Simulation summary

* cubic Ni3Ag [Pm-3m], lattice parameters set to Ni3In values: r2SCAN (remark: without LO-TO splitting) highest zone-center phonon frequency 239 cm⁻¹
* CsAuMnTe2 [Cmme], on the lattice of CsAuHgTe2: HSE06 (remark: without LO-TO splitting) highest zone-center phonon frequency 196 cm⁻¹
* tetragonal CuGaCl4 [I-4], biaxially strained by +2% in the (001) plane, cell otherwise fixed: PBEsol (remark: without LO-TO splitting) highest zone-center phonon frequency 351 cm⁻¹
* tetragonal ScNbMoGa [P4mm], (110) in-plane biaxial strain of +1%: HSE06 (remark: without LO-TO splitting) highest zone-center phonon frequency 275 cm⁻¹